Computed values

ScGaAl2O6 (Cm) was studied in DFT-r2SCAN (remark: doubtful: it includes the strain energy of another functional's geometry), where its E_f equals -3.01 eV per atom.